hybrid DFT (HSE06) predicts that Br on Ge's site in zinc-blende GeSi in F-43m has a distance between Br and its nearest neighbor Si in the -1 charge state of 2.40 Å and an off-center displacement of Br (charge state -1) of 1.29 Å.

hybrid DFT (HSE06) gives the Br_Ge defect in ordered Ge0.25Si0.75 in P-4m2, tetragonal (chemically ordered alloy) a distance between Br and its nearest neighbor Si in the +2 charge state of 2.57 Å, an off-center displacement of Br (charge state +2) of 0.15 Å, a distance between Br and its nearest neighbor Si in the +1 charge state of 2.57 Å, an off-center displacement of Br (charge state +1) of 0.17 Å, a distance between Br and its nearest neighbor Si in the 0 charge state of 2.54 Å and an off-center displacement of Br (charge state 0) of 0.48 Å.

DFT (r2SCAN) predicts that Br on N's site in alpha-Si3N4 in P31c (on the 6c site with 3 Si neighbours at a mean 1.73 Å) has a distance between Br and its nearest neighbor Si in the -2 charge state of 2.44 Å, an off-center displacement of Br (charge state -2) of 2.51 Å, a distance between Br and its nearest neighbor Si in the -3 charge state of 2.53 Å and an off-center displacement of Br (charge state -3) of 2.35 Å.